{"formula": "alpha-quartz silica", "sg": "P3_221", "case": "Ga(Si)-Zr(Si) associate, charge 0, spin 1/2, about C1 symmetry, nucleus: Si with 4 O at 1.60 to 1.62 Å, 4.84 Å from the atom with the most spin", "xc": "PBEsol on HSE06 geometries", "remark": "HSE06, which gave the structure, may spread the hole too far; the isotropic part lacks core polarization", "²⁹Si isotropic hyperfine coupling constant [MHz]": 1.27, "²⁹Si dipolar hyperfine coupling T (A∥ = a_iso + 2T) [MHz]": -0.14}
{"formula": "4H-SiC", "sg": "P63mc", "case": "B on Si's site next to Cl on C's site, 4H polytype, charge -1, spin 1/2, on the hexagonal site of C and the quasi-cubic site of Si, about C1 symmetry, nucleus: Si with 3 C at 1.83 to 1.84 Å and 1 Cl at 2.44 Å, with the most spin", "xc": "DD-PBE0 on HSE06 geometries", "remark": "the isotropic part lacks core polarization", "²⁹Si isotropic hyperfine coupling constant [MHz]": -101, "²⁹Si dipolar hyperfine coupling T (A∥ = a_iso + 2T) [MHz]": -40.1}
{"formula": "β-gallium oxide", "case": "Ca(Ga)-Si(Ga) associate, charge +1, spin 1/2, on the Ga site with 4 O at a mean 1.84 Å and the Ga site with 6 O at a mean 2.00 Å, about C1 symmetry, nucleus: Si with 4 O at 1.62 to 1.66 Å, part of the defect, 4.82 Å from the atom with the most spin", "xc": "HSE06 hybrid DFT", "remark": "the isotropic part lacks core polarization", "²⁹Si isotropic hyperfine coupling constant [MHz]": 0.09, "²⁹Si dipolar hyperfine coupling T (A∥ = a_iso + 2T) [MHz]": -0.13}
{"formula": "diamond cubic silicon", "sg": "Fd-3m", "case": "S(Si)-Zn(Si) associate, charge +1, spin 1/2, about Cs symmetry, nucleus: Si with 3 Si at 2.32 to 2.36 Å and 1 Zn at 2.41 Å, with the most spin, mean of 2 alike", "xc": "r2SCAN on HSE06 geometries", "remark": "probably depends on the cell's size; the isotropic part lacks core polarization", "²⁹Si isotropic hyperfine coupling constant [MHz]": -47.6, "²⁹Si dipolar hyperfine coupling T (A∥ = a_iso + 2T) [MHz]": -16.1}
{"formula": "zinc-blende Si0.5Ge0.5", "sg": "F-43m", "case": "point defect Mn(i), an ordered alloy, charge 0, spin 3/2, about C3v symmetry, nucleus: Si with 4 Ge at 2.39 to 2.48 Å and 1 Mn at 2.45 Å, 2.45 Å from the atom with the most spin, mean of 3 alike", "xc": "DD-PBE0 on HSE06 geometries", "remark": "the ground state is unsure; the isotropic part lacks core polarization", "²⁹Si isotropic hyperfine coupling constant [MHz]": 20.4, "²⁹Si dipolar hyperfine coupling T (A∥ = a_iso + 2T) [MHz]": 1.59}
{"formula": "beta-Si3N4", "sg": "P63/m", "case": "Bi on Si's site, charge -2, spin 1/2, about Cs symmetry, nucleus: Si with 4 N at 1.67 to 1.78 Å, 3.46 Å from the atom with the most spin, mean of 2 alike", "xc": "PBEsol on HSE06 geometries", "remark": "the isotropic part lacks core polarization", "²⁹Si isotropic hyperfine coupling constant [MHz]": 0.65, "²⁹Si dipolar hyperfine coupling T (A∥ = a_iso + 2T) [MHz]": -1.35}
{"formula": "m-hafnium oxide", "case": "Si(Hf)-W(Hf) associate, charge -2, spin 1, about C1 symmetry, nucleus: Si with 3 O at 1.67 to 1.70 Å, part of the defect, 3.66 Å from the atom with the most spin", "xc": "HSE06 hybrid DFT", "remark": "may be spin-contaminated; the isotropic part lacks core polarization", "²⁹Si isotropic hyperfine coupling constant [MHz]": 811, "²⁹Si dipolar hyperfine coupling T (A∥ = a_iso + 2T) [MHz]": 30.3}
{"formula": "Si2N2O", "sg": "Cmc21", "case": "vanadium (V, which isn't a vacancy) on Si's site, charge -2, spin 3/2, about C1 symmetry, nucleus: Si with 1 O at 1.64 Å and 3 N at 1.65 to 1.75 Å, 3.06 Å from the atom with the most spin", "xc": "DD-PBE0 on HSE06 geometries", "remark": "the isotropic part lacks core polarization", "²⁹Si isotropic hyperfine coupling constant [MHz]": -7.72, "²⁹Si dipolar hyperfine coupling T (A∥ = a_iso + 2T) [MHz]": -0.54}
{"formula": "zircon-type ZrSiO4", "case": "F(O)-Y(Zr) associate, charge +1, spin 1/2, about C1 symmetry, nucleus: Si with 4 O at 1.60 to 1.67 Å, 1.67 Å from the atom with the most spin", "xc": "DD-PBE0 on HSE06 geometries", "remark": "the isotropic part lacks core polarization", "²⁹Si isotropic hyperfine coupling constant [MHz]": 22.2, "²⁹Si dipolar hyperfine coupling T (A∥ = a_iso + 2T) [MHz]": -0.74}
{"formula": "zircon-type hafnium silicate", "case": "N(O)-P(Si) associate, charge +1, spin 1/2, about Cs symmetry, nucleus: Si with 4 O at 1.62 to 1.63 Å, 4.05 Å from the atom with the most spin", "xc": "HSE06 hybrid DFT", "remark": "the isotropic part lacks core polarization", "²⁹Si isotropic hyperfine coupling constant [MHz]": 1.05, "²⁹Si dipolar hyperfine coupling T (A∥ = a_iso + 2T) [MHz]": -0.19}
{"formula": "wurtzite aluminum nitride", "sg": "P6_3mc", "case": "S(N)-Si(Al) associate, charge +1, spin 1/2, about Cs symmetry, nucleus: Si with 3 N at 1.77 to 1.78 Å and 1 S at 2.30 Å, part of the defect and with the most spin", "xc": "PBEsol on HSE06 geometries", "remark": "the isotropic part lacks core polarization", "²⁹Si isotropic hyperfine coupling constant [MHz]": -271, "²⁹Si dipolar hyperfine coupling T (A∥ = a_iso + 2T) [MHz]": -40.6}
{"formula": "ordered Hf0.5Zr0.5O2", "sg": "Pc", "case": "Ga(Hf)-Si(Hf) associate, polar orthorhombic phase, Hf and Zr in alternate (001) planes, charge 0, spin 1/2, about C1 symmetry, nucleus: Si with 6 O at 1.74 to 1.91 Å, part of the defect, 1.74 Å from the atom with the most spin", "xc": "DD-PBE0 on HSE06 geometries", "remark": "a lower, rearranged state exists; the isotropic part lacks core polarization", "²⁹Si isotropic hyperfine coupling constant [MHz]": 32.6, "²⁹Si dipolar hyperfine coupling T (A∥ = a_iso + 2T) [MHz]": -0.85}